Within r2SCAN, NbVW4 (P4/mmm) is found to have an ε″ (interband, 0.5 eV) of 83, an ε″ (interband, 0.75 eV) of 45, an ε″ (interband, 1 eV) of 36, an ε″ (interband, 1.25 eV) of 34, an ε″ (interband, 1.5 eV) of 30 and an ε″ (interband, 2 eV) of 23.
Within r2SCAN, Mg4Ni2Sn5 (P2/m) is found to have an ε″ (interband, 0.5 eV) of 101, an ε″ (interband, 0.75 eV) of 66, an ε″ (interband, 1 eV) of 59, an ε″ (interband, 1.25 eV) of 43, an ε″ (interband, 1.5 eV) of 32 and an ε″ (interband, 2 eV) of 22.
Ca8Ir2In (C2) was studied in r2SCAN, where its mean Bader atomic volume of calcium equals 20.8 Å3, its mean Bader atomic volume of iridium equals 58.2 Å3 and its mean Bader atomic volume of indium equals 63.9 Å3.
double perovskite La2CuIrO6 (P-1) was studied in r2SCAN+U, where its intraband plasma frequency equals 0.26 eV, its root-mean-square Fermi velocity equals 0.91 ×10⁵ m/s, its ρ·λ equals 705 ×10⁻¹⁶ Ω m², its ωp,min equals 0.20 eV, its ωp,max equals 0.34 eV and its resistivity–mean free path product along the best axis equals 469 ×10⁻¹⁶ Ω m².
tantalum pentabromide (C2/m) was studied in HSE06, where its theoretical band gap Eg equals 2.91 eV.
Within r2SCAN+rVV10, C6H4N2O6 (P21/c) is found to have a VB1–VB2 splitting of 0.00 eV.
InAlCrF6 (C2) was studied in r2SCAN+U, where its elastic stiffness C11 equals 68.8 GPa, its elastic stiffness C12 equals 42.1 GPa, its elastic stiffness C13 equals 21.5 GPa, its elastic stiffness C22 equals 74.4 GPa, its elastic stiffness C23 equals 20.7 GPa and its elastic stiffness C33 equals 36.7 GPa.
Ba2SrBiO6 (P21/c) was studied in r2SCAN, where its E_f equals -2.19 eV atom⁻¹.